Computed values

| Compound | Space group | Case | Method | Remark | Result |
|---|---|---|---|---|---|
| HfZr | No. 187 | neutral Hf antisite on the Zr site (Hf_Zr), cell size N_atoms = 36 | DFT-PBE | - | density of states within about 0.4 eV of the Fermi level 1.009 states/eV per atom |
| CdZnPF | No. 187 | Se-on-P substitution (Se_P), 1 in every 8 substituted | DFT (LDA) | - | density of states within about 0.4 eV of the Fermi level 0.051 states/eV per atom |
| BeZnO2 | No. 122 | (110) surface, slab thickness = 9.1 Å | DFT-PBE | - | ionization energy 6.30 eV |
| cesium silver indium chloride double perovskite | - | - | DFT-PBE | doubtful | mean electronic relative permittivity 3.916; long-wavelength refractive index (mean over directions) 1.979 |
| FeNiB | Ima2 | (010) surface, 5.0 Å film | DFT-PBEsol | - | work function 4.08 eV |
| Cs2CdF4 | No. 139 | (001) surface, slab thickness = 7.4 Å | PW91 | doubtful: it includes the strain energy of another functional's geometry | surface energy 0.11 J/m2 |
| MgCd2ZnS4 | No. 156 | - | HSE06@PBE | - | calculated band gap 2.70 eV |
| AuNiPdSn | No. 156 | (11-20) surface, slab thickness = 6.0 Å | DFT-PBE | doubtful: it includes the strain energy of another functional's geometry | surface energy 0.88 J/m2 |